First-principles data

first transition state in the aqueous oxidation of the Si-H bond of SiH-H on an edge of a ten-atom cage cut from silicon and capped with H, as on a (100) face (a cluster model of silicon) by H2O2, 3 further explicit waters, etchant at 1 mol/L, multistep oxidation; at this point: Si-O forms and 2 H transfers by ωB97M-V/SMD//B3LYP-D4 => Si(central)–H(leaving) Wiberg index 0.88, central Si atomic charge (IAO) 0.47 e, q_IAO(leaving H) -0.16 e, Wiberg bond index (WBI) for the incipient Si–O bond 0.30
dissociative electron attachment to gas-phase RuF(CO)2 yielding Ru(CO)2⁻ + F by B2GP-PLYP-D3(BJ)//ωB97X-D3(BJ) (remark: not checked against measurements) => thermodynamic energy threshold E_thr at 0 K 3.19 eV
Sn-alloyed polar Pca2₁ HfO2 with Sn on 6.25% of cation sites, (001) film at -2% biaxial strain, one quasi-random Hf30Sn2O64 cell by DFT (r2SCAN) (remark: not checked against measurements) => average low-frequency dielectric constant at constant strain 19.9, κ along the surface normal of the film (static, fixed strain) 21.1, one third of the trace of the optical dielectric tensor 4.71, clamped static relative permittivity along a (long axis) 17.7, constant-strain static dielectric constant, b-axis component 20.8, static dielectric constant parallel to the polarization axis c at constant strain 21.1
reaction Ir(EtCp)(cod)* → Ir(cyclo[C(CHCH3)CHCHCHCH])(cod)* + H* on Ir(111) precovered with 7.4 O per nm², 1.61 nm² cell, cod: 1,5-cyclooctadiene by harmonic transition-state theory on RPBE//rev-vdW-DF2 (remark: includes a transfer of charge that depends on the cell, and is probably overstated; may be too fast, as any rise to the separated fragments isn't counted; the reactant is unbound in this method, so this means little) => base-10 logarithm of the forward reaction rate constant in s⁻¹ at 200 °C -0.7, base-10 logarithm of the forward reaction rate constant in s⁻¹ at 300 °C 1.7, base-10 logarithm of the forward reaction rate constant in s⁻¹ at 400 °C 3.3
the reaction TaI5* → TaI4* + I* on N-terminated ε-TaN(10-11) by harmonic transition-state theory on RPBE//rev-vdW-DF2 (remark: it probably has a faster way to split; no saddle, as the path falls straight to the products; a reactant or product has no intact minimum; further bonds break past the saddle) => base-10 logarithm of the per-site reverse rate constant in s⁻¹ at 300 °C and unit coverages -2.8
alpha-cristobalite SiO2 (101) surface, single silanol coverage 4.9 /nm², reaction Zr-O-H* + Hf(NMe2)4 → Zr-O-Hf(NMe2)3* + HNMe2 (next cycle's ligand exchange; following O-H* + ZrCl4 → O-ZrCl3* + HCl and then O-ZrCl3* + H2O → O-ZrCl2(OH)* + HCl and then O-ZrCl2(OH)* + H2O → O-ZrCl(OH)2* + HCl and then O-ZrCl(OH)2* + H2O → O-Zr(OH)3* + HCl; the grafted Zr is bonded to one O and one OH of the surface), 1.63 nm² cell by RPBE//r²SCAN+rVV10 (remark: r2SCAN+rVV10 missed its lab check on barriers; a lower path may exist) => forward reaction barrier from the adsorbed state 0.06 eV, transition state energy with respect to the isolated reactants 0.29 eV, reverse activation energy from the adsorbed products 0.99 eV, energetic span of the reaction path, desorption included (largest rise from any state to a later one) 0.37 eV
amorphous TiO2 network, reaction Ti-O + H2 → Ti-H + H-O of one molecule with one Ti-O bond, at one 1.87 Å bond picked for a low transition state, with the attacked Ti bonded to 5 O, and the leaving O to 3 Ti at angles of 101° and 124° to the bond by rev-vdW-DF2 on r²SCAN+rVV10 geometries (remark: barely checked against measurements; a learned potential made the glass; other bonds change too; probably about 0.2 eV too low, to judge by coupled cluster on molecules; the search is unsure in glasses with a metal; reducing the cations instead may be far more favourable; includes the molecule's move from another atom, where it may react more easily; the attacked bond doesn't fully break) => activation energy Ea from the lowest-energy pre-reaction state at the bond 0.43 eV
dissociative electron attachment to gas-phase SiCl2I2 yielding SiClI2⁻ + Cl by ωB97M-V//ωB97X-D3(BJ) (remark: not checked against measurements) => thermodynamic energy threshold E_thr at 0 K 1.21 eV
OH⁻-induced Si–N bond breaking in water at the Si(NH2)-NH vertex of a Si4(NH)6 cage that represents silicon nitride and carries H at its remaining vertices, 3 further explicit waters, etchant at 1 mol/L, associative path by PBE0-D3(BJ)/SMD//B3LYP-D4 (remark: this method missed its lab check; ωB97M-V's Si-N barriers are far below those from measured etch rates) => Gibbs free energy barrier at 25 °C (largest rise from the reactants or any preceding minimum) 54.5 kJ mol⁻¹, log10 of the reaction rate per bond in 1/s from the Eyring equation at 25 °C with 1 M etchant 3.3
zinc-blende SiC, B–B complex (B_Si–B_Si), in its lowest form at each charge by DD-r²SCAN (remark: the pair may not be bound; not checked against measurements) => lowest eigenvalue of the elastic dipole tensor in charge state -2, with the Fermi level at the VBM (positive for lattice expansion) -17.0 eV, P2 (principal elastic dipole components ordered P1 ≤ P2 ≤ P3, positive = expansive), q = -2, EF = E_VBM -17.0 eV, most positive principal value of the elastic dipole tensor for charge state -2, Fermi level pinned at the VBM (positive for an expansive defect) -16.6 eV
dissociation of adsorbed Mo(acac)3 into adsorbed Mo(CH3C(O)CC(CH3)O)(acac)2 and adsorbed H on Mo(110), acac: acetylacetonate by optB88-vdW//rev-vdW-DF2 (remark: the same calculation in rev-vdW-DF2 missed its lab check) => Ea from the adsorbed reactant 0.65 eV, apparent activation energy relative to the gas-phase reactant -5.86 eV
gas-phase dissociative electron attachment e⁻ + Si(NMe2)3(OMe) → Si(NMe2)3⁻ + OCH3 by ωB97M-V//ωB97X-D3(BJ) (remark: not checked against measurements) => thermodynamic energy threshold E_thr at 0 K 4.11 eV
rutile TiO2 supercell (16 formula units) containing 1 oxygen vacancy and 2 Bi substituting for Ti, lowest arrangement found, stress-free, space group Cm, the ideal rutile cell's axes a ≤ b by DFT (PBEsol) (remark: not checked against measurements; the rutile cell can't hold a distortion that may lower it; the cell is polar, so this may be a frozen ferroelectric's response; undoped rutile TiO2 comes out much too soft; includes local shifts around the defects) => ionic polarization calculated from formal charges 9.5 μC/cm2
a Si dangling bond (backed by two Si and one O) near the interface of HfO2/SiO2 on Si(001), 0.6 Å into the Si from interface 1, the upper (001) face of Si against SiO2, total charge -1, reaction: Si-H + H in a bond of the channel → bare Si + H2 by DFT (r2SCAN) (remark: one path at one site in one model; the bonds that change differ from those named; an end point may not be fully relaxed; more than one step, with one saddle converged; only H's modes are counted, with one too many at the saddle; the same calculation in HSE06 missed its lab check) => zero-point energy contribution to the forward reaction barrier for hydrogen (¹H) -0.027 eV, ZPE correction to the forward barrier (D) -0.019 eV, ZPVE correction to the reverse reaction barrier with H -0.006 eV, ΔZPE of the reverse barrier with deuterium -0.004 eV, ΔZPE of reaction for H -0.022 eV, zero-point energy correction to the reaction energy, with deuterium -0.015 eV
diffusion of the interstitial O along the Σ9 (221)[1-10] symmetric tilt grain boundary in CsCl-type NiAl by DFT (r2SCAN) (remark: not checked against measurements) => [1-10] migration barrier 0.60 eV, [11-4] migration barrier 2.02 eV, minimum migration barrier over directions, relative to the bulk value 0.54 eV, migration barrier in the easiest direction minus the bulk's, plus the segregation energy -1.47 eV
reaction Ru(C2H5)Cp(CO)2(g) → Ru(s) + 3/2 C2H4(g) + 2 C2H2(g) + 2 CO(g) by r²SCAN+rVV10//rev-vdW-DF2 (remark: this method missed its lab check, putting depositions too far uphill) => ΔE_elec of reaction 7.34 eV, free energy of reaction, ΔGr, at 200 °C and a partial pressure of 1 bar for each gas 3.57 eV, free energy of reaction, ΔGr, at 300 °C and a partial pressure of 1 bar for each gas 2.87 eV, free energy of reaction, ΔGr, at 400 °C and a partial pressure of 1 bar for each gas 2.17 eV
Si-rich a-SiN:H with 13 at.% H (Si52N56H16 model), reaction Si-H + H2O → Si-OH + H2 of one molecule with one Si-H bond, at one 1.49 Å bond picked as typical, with the attacked Si bonded to 1 H, 1 N and 2 Si, and the leaving H to 1 Si, at the transition state by r²SCAN+rVV10 (remark: the glass is a bond-switching model) => imaginary-mode wavenumber with the rest of the host held rigid 1299 1/cm, Si–H distance (attacked atom to leaving atom) 1.61 Å, separation between the Si under attack and the incoming molecule's O 1.85 Å, interatomic distance between the reacting molecule's O and the migrating H 1.18 Å, H(leaving)–H(transferred) distance 1.11 Å
LuOsB2 [Pnma], r2SCAN structure, axes b < a < c by DFT (r2SCAN) => specific Sharvin conductance, (111) plane 0.239 ×10¹⁵ S/m²
β-Si3N4(0001) with surface densities of 6.0 nm⁻² for OH and 6.0 nm⁻² for NH, recoil ejection of Si(OH) from the surface, kick along the outward normal to the group Si(OH) as a whole, which has 3 Si-N bonds to the surface and whose Si lies 1.31 Å below the highest atom, 1.50 nm² cell at 0 K, one trajectory after a recoil of 22.09 eV by r²SCAN molecular dynamics => m(Si(OH)) within the atomic spheres at t = 5.58 fs 0.00 μB, m(Si(OH)) within the atomic spheres at t = 11.2 fs 0.00 μB, m(Si(OH)) within the atomic spheres at t = 17.85 fs 0.00 μB, m(Si(OH)) within the atomic spheres at t = 26.11 fs 0.28 μB, m(Si(OH)) within the atomic spheres at t = 35.83 fs 0.23 μB, m(Si(OH)) within the atomic spheres at t = 47.36 fs 0.01 μB
a-InGaZnO4 obtained at a quenching rate of 270 K ps⁻¹, O atom (bonded to 1 In, 1 Ga and 2 Zn; 3.79 Å from the defect) at an O vacancy holding two H (charge 0; as two H on metals; the missing O was bonded to 2 In and 2 Zn; nearest metals Zn at 1.8 Å, Zn at 2.0 Å, In at 2.2 Å, Ga at 3.4 Å and Ga at 3.5 Å) by LAK on r²SCAN geometries (remark: such values missed their lab check; a learned potential made the glass; includes a lasting rearrangement of the glass) => ¹⁷O quadrupolar coupling constant C_Q 0.90 MHz
rutile TiO2/SiO2 (001) superlattice, 1 and 1 cation planes in turn, stress-free, space group Cmmm, the ideal rutile cell's axes a ≤ b by PBEsol on r²SCAN+rVV10 geometries (remark: this method missed its lab check) => aa component of the electronic dielectric tensor 5.29, b-axis optical permittivity 5.29, ε^∞_cc 6.55
monoclinic HfO2 [P21/c], Nb on Hf's site, with the pure elements as reservoirs by rev-vdW-DF2 with HSE06 band edges (remark: not checked against measurements) => midgap formation energy 2.33 eV, favoured charge state with the Fermi energy at the middle of the band gap 1 e
polar orthorhombic (Pca21) ZrO2 with Ca on 3.12% of the cation sites and compensating vacancies on 1.56% of the O sites, (111) film at +1% biaxial strain, one quasi-random Zr31CaO63 cell, uniform polarization reversal with the polar and spacer layers swapping roles by r²SCAN+rVV10 => mean anion–cation relative displacement 0.521 Å, average dynamical charge per anion along the switching path -1.97 e
Mo(CO)6 on bare C-type (bixbyite) Y2O3(111), coverage 0.52 per nm², intact by r²SCAN+rVV10 => adsorbate charge state from Bader charge analysis (net charge, electron gain negative) -0.36 e, vacuum level shift ΔE_vac due to adsorption 0.31 eV